DFT results

Crystal, Symmetry, Case, Theory, Remark, Result
zirconium(III) nitride, "Fm-3m, no. 225", "tantalum atoms randomly occupying zirconium lattice sites, 12.0 per 100 lattice sites, or 24% of the Zr sites", PBEsol, -, density 9.20 g/cm³; volume change from the perfect crystal with as many sites (uncertain by 0.5 points or more) -3.1 %
adsorbed Sn6 cluster on an α-cristobalite SiO₂(101) slab with areal densities of 2.4 nm⁻² for OSi(CH3)3 and 2.4 nm⁻² for OH, -, "lowest form found, unreacted with the surface", r²SCAN+rVV10, this method missed its lab check; may include a change of the surface itself, binding energy per atom against free atoms (positive if bound) 2.76 eV; energy to split into adsorbed clusters of 3 and 3 atoms 4.55 eV
an O vacancy near the interface of SiO2 on the polar faces of Al0.25Ga0.75N, -, "1.4 Å into the amorphous SiO2 from interface 1, the metal face, (0001), of Al0.25Ga0.75N against SiO2, at a site bonded to 1 Ga + 2 Si, Fermi level at the VBM of Al0.25Ga0.75N, against O2 molecules", HISS, one site in one model; includes a wider rearrangement of the stack; not converged with the cell's size; not checked against measurements, formation energy (charge +2) -1.50 eV; formation energy (charge 0) 5.15 eV
GaF₃(01-12) with one added GaF₃ unit, -, "ligand transfer F* + Hacac → acac* + HF, which hands acac to the added Ga atom (originally bonded to 6 F), 2.01 nm² cell", r²SCAN+rVV10, -, O-Ga distance at the transition state (a bond that the reaction forms) 1.87 Å; H-F distance at the transition state (a bond that the reaction forms) 1.17 Å; H-O distance at the transition state (a bond that the reaction breaks) 1.19 Å; F-Ga distance at the transition state (a bond that the reaction breaks) 1.93 Å; lower bound on the transition state's imaginary frequency 570 cm-1
the reaction Rh(CH2CHCH2)3* → Rh(CH2CHCH2)2(CH2CHCH)* + H* on Rh(111) precovered with 10.2 O per nm², -, 1.57 nm² cell, harmonic transition-state theory on RPBE//rev-vdW-DF2, "an adsorbed state may be short-lived; may be too fast, as any rise to the separated fragments isn't counted; the reactant is unbound in this method, so this means little", log10 of the forward rate constant in s⁻¹ (200 °C) 3.8; log10 of the forward rate constant in s⁻¹ (300 °C) 5.4; log10 of the forward rate constant in s⁻¹ (400 °C) 6.5
an O vacancy near the interface of GeO2 on Ge(001), -, "0.6 Å into the amorphous GeO2 from interface 1, total charge 0, reaction: among the atoms of Ge-Ge + HCl, a step that breaks Ge-Ge and O-H and forms Ge-Cl, Ge-O, Ge-H and Ge-O", RPBE, one path at one site in one model; a more direct path may be much lower; may include a change elsewhere in the stack; not checked against measurements, energy of the transition state relative to the neutral site alone and HCl in the gas 1.91 eV
molybdenum monophosphide, "P-6m2, no. 187", "vacancy-mediated Ga diffusion, on Mo's site, paired with a vacancy of Mo", RPBE on r²SCAN geometries, not checked against measurements; a structure wasn't relaxed in its final electronic state; activation energies built on it missed their lab check, migration barrier (within the (001) plane) 3.53 eV; upper bound on the migration barrier (in all three dimensions) 4.76 eV; top of the highest hop in which the guest moves (above the lowest guest-vacancy pair) 3.53 eV
tetragonal rutile tin(IV) oxide, -, "substitutional Ga on the Sn site adjacent to substitutional In on the Sn site, charge -1, spin 1/2, about Cs symmetry, nucleus: In with 6 O at 2.11 to 2.28 Å, part of the defect, 2.28 Å from the atom with the most spin", HSE06, the isotropic part lacks core polarization, principal ¹¹⁵In hyperfine value (smallest in size) -52.1 MHz; principal ¹¹⁵In hyperfine value (middle in size) -52.8 MHz; principal ¹¹⁵In hyperfine value (largest in size) -58.6 MHz